DFT results

Calculations on the reaction Zr(C2H5)CpCl2* → ZrCpCl2* + C2H5* on Al-terminated D023-ZrAl3(110) with harmonic transition-state theory on RPBE//rev-vdW-DF2 yield a log10 of the reverse rate coefficient in s⁻¹ per surface site at 300 °C, for unit coverages of the reacting species of 4.5.
Calculations on the elementary step SiH2Cl2(ads) → SiH2Cl(ads) + Cl(ads) on PF3-precovered (2.9 nm⁻²) δ-Ni2Si(100) with Ni termination, indexed in the b < a < c setting (surface cell area 1.05 nm²) with harmonic transition-state theory on rev-vdW-DF2 (remark: this method missed its lab check on clean surfaces' barriers; the layer rearranges into a higher form than its reference, and a lower one may exist; the barrier may be too low, as DFT didn't follow the whole path) yield a log10 of the reverse rate coefficient in s⁻¹ per surface site at 300 °C, for unit coverages of the reacting species of 3.3 and a log10(reaction probability per collision from the gas) at 300 °C, site blocking by the layer ignored of 0.0.
With harmonic transition-state theory on optB88-vdW//rev-vdW-DF2, we obtain for the SiH2I2* → SiHI2* + H* step on PtSi(011) with Si termination, axes b < a < c, and 17.7 Pt per nm² preadsorbed (surface cell area 1.58 nm²) (remark: the same calculation in rev-vdW-DF2 missed its lab check on clean surfaces' barriers; a pose with a barely broken bond is lower; an adsorbed state may be short-lived; the saddle is mainly another motion than the bond's breaking) a log10 of the reverse rate coefficient in s⁻¹ per surface site at 300 °C, for unit coverages of the reacting species of 3.7.
Calculations on the reaction Ir(EtCp)(cod)* → Ir(cyclo[CH2CH2CHCHCH2CHCHCH])(EtCp)* + H* on Ir(100) (cod: 1,5-cyclooctadiene) with harmonic transition-state theory on rev-vdW-DF2 (remark: this method missed its lab check on barriers; an adsorbate's ring lies on the surface, and has nearly left its metal) yield a log10 of the reverse rate coefficient in s⁻¹ per surface site at 300 °C, for unit coverages of the reacting species of -18.4.
Calculations on decomposition of adsorbed Hf(NH3)I3 to adsorbed HfI3 and adsorbed NH3 on Hf/N-terminated HfN(100) with harmonic transition-state theory on optB88-vdW//rev-vdW-DF2 (remark: the same calculation in rev-vdW-DF2 missed its lab check on barriers; a lower minimum than the products' lies just after the saddle) yield a log10 of the reverse rate coefficient in s⁻¹ per surface site at 300 °C, for unit coverages of the reacting species of 7.4.
Calculations on CH3C(CH)CH* dissociating to CH3C(C)CH* + H* on Al/Cu-terminated θ-CuAl2(101) with harmonic transition-state theory on r2SCAN+rVV10//rev-vdW-DF2 (remark: the same calculation in rev-vdW-DF2 missed its lab check on barriers) yield a log10 of the reverse rate coefficient in s⁻¹ per surface site at 300 °C, for unit coverages of the reacting species of 3.5.
Calculations on the SiH2Cl2* → SiHCl2* + H* step on Si-terminated Mo3Si(110) at a PF3 precoverage of 3.7 nm⁻² (surface cell area 1.35 nm²) with harmonic transition-state theory on RPBE//rev-vdW-DF2 (remark: the layer rearranges into a higher form than its reference, and a lower one may exist) yield a log10 of the reverse rate coefficient in s⁻¹ per surface site at 300 °C, for unit coverages of the reacting species of 9.8 and a log10(reaction probability per collision from the gas) at 300 °C, site blocking by the layer ignored of -10.3.
Calculations on the reaction SiH3CH3* → CH3* + SiH3* on Ni/Si-terminated NiSi(111) precovered with 5.2 CH3 per nm² (surface cell area 1.16 nm²) with harmonic transition-state theory on RPBE//rev-vdW-DF2 (remark: the barrier may be too high, as the path starts above the reactants' lowest state; the layer rearranges into a higher form than its reference, and a lower one may exist) yield a log10 of the reverse rate coefficient in s⁻¹ per surface site at 300 °C, for unit coverages of the reacting species of 1.6 and a log10(reaction probability per collision from the gas) at 300 °C, site blocking by the layer ignored of -27.9.
With harmonic transition-state theory on optB88-vdW//rev-vdW-DF2, we obtain for the reaction Ti(CH3)Cl2* → Ti(CH3)Cl* + Cl* on Si-terminated C49-TiSi2(021) (axes a < c < b) (remark: the same calculation in rev-vdW-DF2 missed its lab check on barriers; the saddle has no imaginary mode on a rigid slab; the barrier may be far too high, as the path may not begin at the reactant's lowest pose; the saddle is mainly another motion than the bond's breaking) a log10 of the reverse rate coefficient in s⁻¹ per surface site at 300 °C, for unit coverages of the reacting species of 5.0.
Calculations on the reaction of adsorbed H2O with adsorbed O to form 2 adsorbed OH on the Si/Ti-terminated (0001) surface of Ti5Si3 with harmonic transition-state theory on r2SCAN+rVV10//rev-vdW-DF2 (remark: the same calculation in rev-vdW-DF2 missed its lab check on barriers; run without spin, with rev-vdW-DF2's change with spin added; the program warned about an electronic state; the barrier may be too low, as DFT didn't follow the whole path) yield a log10 of the reverse rate coefficient in s⁻¹ per surface site at 300 °C, for unit coverages of the reacting species of 2.4.
With harmonic transition-state theory on RPBE//rev-vdW-DF2, we obtain for the reaction SiH4* → SiH3* + H* on Si-terminated IrSi(011) (axes b < a < c) precovered with 4.4 PF3 per nm² (1.57 nm² cell) (remark: an adsorbed state may be short-lived; the saddle is mainly another motion than the bond's breaking) a log10 of the reverse rate coefficient in s⁻¹ per surface site at 300 °C, for unit coverages of the reacting species of 8.7.
Calculations on the reaction MoCp(CO)2(NO)* + O* → MoCp(CO)(NO)* + CO2* on Mo(111) with harmonic transition-state theory on r2SCAN+rVV10//rev-vdW-DF2 (remark: the same calculation in rev-vdW-DF2 missed its lab check on barriers; a much lower path may exist; the path's real top is probably higher; only an estimate, as no saddle converged) yield a log10 of the reverse rate coefficient in s⁻¹ per surface site at 300 °C, for unit coverages of the reacting species of -8.5.
Calculations on the reaction CuH* + H* → Cu* + H2* on Al/Cu-terminated η2-CuAl(001) (axes b < c < a) with harmonic transition-state theory on optB88-vdW//rev-vdW-DF2 (remark: the same calculation in rev-vdW-DF2 missed its lab check on barriers; the saddle is only one stage's, and another may be higher; DFT didn't follow the whole path) yield a log10 of the reverse rate coefficient in s⁻¹ per surface site at 300 °C, for unit coverages of the reacting species of 9.9.
With harmonic transition-state theory on rev-vdW-DF2, we obtain for TiBr* → Ti* + Br* on Al-terminated Al3Ti(110) with 5.7 Al(CH3)/nm² precoverage (surface cell area 1.4 nm²) (remark: this method missed its lab check on clean surfaces' barriers; the layer rearranges into a lower form than its reference; an adsorbed state may be short-lived; the layer has a lower arrangement that the search missed; the barrier may be too high, as the path starts above the reactants' lowest state; the saddle has no imaginary mode on a rigid slab; counts from the reactant's rearranged layer; the top may be too high, as its layer is in a higher form than the reactant's; the search may have missed a lower arrangement of the layer) a log10 of the reverse rate coefficient in s⁻¹ per surface site at 300 °C, for unit coverages of the reacting species of 4.3.
Calculations on the reaction CH3CH2OH* + F* → CH3CH2O* + HF* on Rh(111) precovered with 9.9 F per nm² (1.01 nm² cell) with harmonic transition-state theory on optB88-vdW//rev-vdW-DF2 (remark: the same calculation in rev-vdW-DF2 missed its lab check on clean surfaces' barriers; an adsorbed state may be short-lived) yield a log10 of the reverse rate coefficient in s⁻¹ per surface site at 300 °C, for unit coverages of the reacting species of 3.9.
Calculations on the reaction MoCp2* + H* → Mo(Cp)* + CpH* on Mo/N-terminated β-Mo2N(001) with harmonic transition-state theory on RPBE//rev-vdW-DF2 (remark: a lower path, on which other bonds change too, may exist; only an estimate, as no saddle converged) yield a log10 of the reverse rate coefficient in s⁻¹ per surface site at 300 °C, for unit coverages of the reacting species of -9.7.
With harmonic transition-state theory on RPBE//rev-vdW-DF2, we obtain for SiH2Cl2* → SiH2Cl* + Cl* on the Si-terminated tetragonal WSi2(112) surface with 4.0 N(CH3)2/nm² preadsorbed (surface cell area 1.24 nm²) (remark: the barrier may be too high, as the path starts above the reactants' lowest state) a log10 of the reverse rate coefficient in s⁻¹ per surface site at 300 °C, for unit coverages of the reacting species of -4.8 and a log10(reaction probability per collision from the gas) at 300 °C, site blocking by the layer ignored of -25.1.
With harmonic transition-state theory on RPBE//rev-vdW-DF2, we obtain for O3* dissociation to O2* and O* on Ru(0001) with 1.9 preadsorbed methylcyclopentadienyl groups per nm² (surface cell area 1.59 nm²) (remark: an adsorbed state may be short-lived; no saddle, as the path falls straight to the products; may be too fast, as any rise to the separated fragments isn't counted; a reactant or product has no intact minimum) a log10 of the reverse rate coefficient in s⁻¹ per surface site at 300 °C, for unit coverages of the reacting species of -12.6.
Calculations on the dissociation step *cyclo[CH(SiI3)CHCHCHCH] → *C5H5 + *SiI3 on MoSi2(10-11) (hexagonal, Si-terminated) with harmonic transition-state theory on optB88-vdW//rev-vdW-DF2 (remark: the same calculation in rev-vdW-DF2 missed its lab check on barriers; the surface itself rearranges; an adsorbate has partly split) yield a log10 of the reverse rate coefficient in s⁻¹ per surface site at 300 °C, for unit coverages of the reacting species of 0.5.
With harmonic transition-state theory on optB88-vdW//rev-vdW-DF2, we obtain for the dissociation of adsorbed CH2 into adsorbed CH and H on Al(CH3)-precovered Al/Rh-terminated RhAl(110) (5.9 Al(CH3)/nm²) (surface cell area 1.01 nm²) (remark: the same calculation in rev-vdW-DF2 missed its lab check on clean surfaces' barriers; an adsorbed state may be short-lived; the surface itself rearranges; only an estimate, as no saddle converged) a log10 of the reverse rate coefficient in s⁻¹ per surface site at 300 °C, for unit coverages of the reacting species of 5.5.
Calculations on the Langmuir–Hinshelwood step Si2H6* + F* → SiH3SiH2* + HF* on F-precovered (15.7 F per nm²), Si-terminated TaSi2(10-12) (surface cell area 1.53 nm²) with harmonic transition-state theory on RPBE//rev-vdW-DF2 (remark: the surface itself rearranges; the layer rearranges into a lower form than its reference; an adsorbed state may be short-lived; the layer has a lower arrangement that the search missed; the search may have missed a lower arrangement of the layer; may include a further rebuilding of the surface) yield a log10 of the reverse rate coefficient in s⁻¹ per surface site at 300 °C, for unit coverages of the reacting species of -3.9.
Calculations on the reaction Al(Me-amd)I2* → Al(Me-amd)I* + I* on Al-terminated NiAl(100) (Me-amd: N,N'-dimethylacetamidinate) with harmonic transition-state theory on r2SCAN+rVV10//rev-vdW-DF2 (remark: the same calculation in rev-vdW-DF2 missed its lab check on barriers; close to its periodic image, so may depend on the cell's size; no saddle was found on the path) yield a log10 of the reverse rate coefficient in s⁻¹ per surface site at 300 °C, for unit coverages of the reacting species of 8.7 and a log10 of the probability of reaction per surface impingement from the gas at 300 °C of 0.0.
With harmonic transition-state theory on RPBE//rev-vdW-DF2, we obtain for the reaction Si3H8* → SiH3SiHSiH3* + H* on Si-terminated CoSi2(111) precovered with 1.3 iPr-amd per nm² (1.49 nm² cell, iPr-amd: N,N'-diisopropylacetamidinate) (remark: an adsorbed state may be short-lived) a log10 of the reverse rate coefficient in s⁻¹ per surface site at 300 °C, for unit coverages of the reacting species of -0.4.
Calculations on Al(CH3)2(Cp)(ads) → Al(CH3)2(ads) + Cp(ads) on RuAl(110) with Al/Ru termination with harmonic transition-state theory on rev-vdW-DF2 (remark: this method missed its lab check on barriers; further bonds break past the saddle) yield a log10 of the reverse rate coefficient in s⁻¹ per surface site at 300 °C, for unit coverages of the reacting species of 6.9 and a log10 of the probability of reaction per surface impingement from the gas at 300 °C of 0.0.
With harmonic transition-state theory on RPBE//rev-vdW-DF2, we obtain for the reaction HI* → H* + I* on Co/Si-terminated CoSi(100) precovered with 6.0 I per nm² (surface cell area 1.17 nm²) a log10 of the reverse rate coefficient in s⁻¹ per surface site at 300 °C, for unit coverages of the reacting species of 7.8 and a log10(reaction probability per collision from the gas) at 300 °C, site blocking by the layer ignored of -12.8.
With harmonic transition-state theory on rev-vdW-DF2, we obtain for the reaction Ta(CH3)3(NH2)Cl2* → Ta(CH3)3(NH)Cl2* + H* on N-terminated ε-TaN(10-11) (remark: this method missed its lab check on barriers) a log10 of the reverse rate coefficient in s⁻¹ per surface site at 300 °C, for unit coverages of the reacting species of -14.9.
With harmonic transition-state theory on rev-vdW-DF2, we obtain for the reaction W(C6H6)* → W* + C6H6* on W(110) (remark: this method missed its lab check on barriers) a log10 of the reverse rate coefficient in s⁻¹ per surface site at 300 °C, for unit coverages of the reacting species of 8.3.
With harmonic transition-state theory on optB88-vdW//rev-vdW-DF2, we obtain for Si3H8* → SiH3SiH2* + SiH3* on Si-terminated NbSi2(10-12) with 7.8 CH3 nm⁻² preadsorbed (surface cell area 1.53 nm²) (remark: the same calculation in rev-vdW-DF2 missed its lab check on clean surfaces' barriers; the surface itself rearranges; the layer rearranges into a higher form than its reference, and a lower one may exist; the saddle has no imaginary mode on a rigid slab; may include a further rebuilding of the surface; further bonds break past the saddle) a log10 of the reverse rate coefficient in s⁻¹ per surface site at 300 °C, for unit coverages of the reacting species of 0.3.
With harmonic transition-state theory on r2SCAN+rVV10//rev-vdW-DF2, we obtain for SiHCl3* → SiHCl2* + Cl* on CsCl-type RuSi(110), Ru/Si termination, 16.5 Ru per nm² precoverage (surface cell area 0.97 nm²) (remark: the same calculation in rev-vdW-DF2 missed its lab check on clean surfaces' barriers; the surface itself rearranges; the program warned about an electronic state; an adsorbed state may be short-lived; the saddle is mainly another motion than the bond's breaking; further bonds break past the saddle) a log10 of the reverse rate coefficient in s⁻¹ per surface site at 300 °C, for unit coverages of the reacting species of -14.1.
With harmonic transition-state theory on rev-vdW-DF2, we obtain for C2_ads → 2 C_ads on CoAl(110) (Al/Co-term.) (remark: this method missed its lab check on barriers; the saddle has no imaginary mode on a rigid slab; the surface itself rearranges) a log10 of the reverse rate coefficient in s⁻¹ per surface site at 300 °C, for unit coverages of the reacting species of -1.2.